Calculated properties

Q: What does HSE06-D3//r2SCAN+rVV10 give for HF adsorbed on amorphous Ta2O5 with 4.7 OH per nm² (coverage 0.79 per nm², intact) (remark: not checked against measurements; one small patch, and a learned potential made the glass; the surface is metastable, as it has a lower form)?
A: The adsorption energy (negative if bound) is -0.88 eV.

Q: What does HSE06-D3//r2SCAN+rVV10 give for HF on the fully Si–CH3 terminated Si(111) surface (molecular adsorption, coverage 0.87 nm⁻²) (remark: not checked against measurements)?
A: The adsorption energy (negative if bound) is -0.13 eV.

Q: What does rev-vdW-DF2//r2SCAN+rVV10 give for HCl adsorbed on α-quartz SiO2(10-10) with 7.6 vicinal silanols per nm² (molecular adsorption, coverage 0.76 nm⁻²) (remark: the same calculation in r2SCAN+rVV10 missed its lab check)?
A: The adsorption energy (negative if bound) is -0.37 eV.

Q: What does r2SCAN+rVV10//rev-vdW-DF2 give for CH2CHCCH adsorbed on Cu(111) (remark: the same calculation in rev-vdW-DF2 missed its lab check)?
A: The adsorption energy (negative if bound) is -1.89 eV and the formation energy (against CH4(g) and H2(g)) is 5.74 eV.

Task: estimate the r2SCAN+rVV10 result for NO on the clean bixbyite Y2O3(111) surface (molecular adsorption, coverage 0.52 nm⁻²) (remark: not checked against measurements).
Answer: adsorption energy (negative if bound) -0.63 eV

Task: estimate the vdW-DF2 result for NH3 on a TiN(111) slab whose next N layer is fully exchanged for F (molecular adsorption, coverage 1.08 nm⁻²) (remark: not checked against measurements; an idealized termination).
Answer: adsorption energy (negative if bound) -0.15 eV

Q: What does ωB97M-V//r2SCAN+rVV10 give for SiMe3(NMe2) adsorbed on bare hexagonal La2O3(0001) (molecular adsorption, coverage 0.83 nm⁻²) (remark: not checked against measurements)?
A: The adsorption energy (negative if bound) is -1.01 eV.

Task: estimate the RPBE-D3//r2SCAN+rVV10 result for SiH(NMe2)3 adsorbed on fluorinated α-Al2O3(0001), with 15.3 bridging F per nm² (molecular adsorption, coverage 0.73 nm⁻²) (remark: not checked against measurements).
Answer: adsorption energy (negative if bound) -0.50 eV

Q: What does ωB97M-V//r2SCAN+rVV10 give for hydroxylated monoclinic HfO2(001) (7.6 bridging OH per nm²) with adsorbed SiH4 (molecular adsorption, coverage 0.95 nm⁻²) (remark: not checked against measurements)?
A: The adsorption energy (negative if bound) is -0.37 eV.

Task: estimate the RPA+rSE@PBEsol//r2SCAN+rVV10 result for AlCl3 adsorbed on the hydroxylated bixbyite In2O3 (111) surface (3.4 bridging OH nm⁻²) (molecular adsorption, coverage 0.56 nm⁻²) (remark: not checked against measurements; counts from the monomer, though the vapour can be largely dimers; at best metastable, as a reacted form is lower in r2SCAN+rVV10).
Answer: adsorption energy (negative if bound) -3.06 eV

Task: estimate the HSE06-D3//r2SCAN+rVV10 result for iPrOH adsorbed on Ge(100)-(2×1), with one Cl on each dimer atom (molecular adsorption, coverage 0.78 nm⁻²) (remark: not checked against measurements).
Answer: adsorption energy (negative if bound) -0.35 eV

Q: What does RPBE//rev-vdW-DF2 give for N2H4 adsorbed on Rh(211) precovered with 9.4 NH per nm² (1.07 nm² cell) (remark: the same calculation in rev-vdW-DF2 missed its lab check on clean surfaces)?
A: The adsorption energy (negative if bound) is -0.04 eV and the change in adsorption energy from the clean surface (positive if weaker) is 0.90 eV.

Q: What does optB88-vdW//rev-vdW-DF2 give for CH3OH adsorbed on the Ru(0001) surface with 1.3 preadsorbed EtCp ligands per nm² (periodic surface cell of 1.59 square nanometres) (remark: the same calculation in rev-vdW-DF2 missed its lab check on clean surfaces)?
A: The adsorption energy (negative if bound) is -0.69 eV.

Q: What does rev-vdW-DF2 give for Ni(tmeda)Cl2 adsorbed on Si-terminated NiSi2(111) (tmeda: tetramethylethylenediamine) (remark: this method missed its lab check; some starts fell apart, so it may be short-lived)?
A: The adsorption energy (negative if bound) is -1.59 eV and the formation energy (against Ni(s), CH4(g), NH3(g), HCl(g) and H2(g)) is 3.51 eV.

Task: estimate the rev-vdW-DF2//r2SCAN+rVV10 result for EtSH adsorbed on bare amorphous InGaZnO4 (molecular adsorption, coverage 0.86 nm⁻²) (remark: not checked against measurements; one small patch, and a learned potential made the glass; at best metastable, as a reacted form is lower in r2SCAN+rVV10).
Answer: adsorption energy (negative if bound) -1.02 eV

Q: What does r2SCAN+rVV10 give for SiH2Cl2 on 1 ML H-capped 4H-SiC(0001) (one H atop each top Si) (molecular adsorption, coverage 1.02 nm⁻²) (remark: not checked against measurements)?
A: The adsorption energy (negative if bound) is -0.24 eV.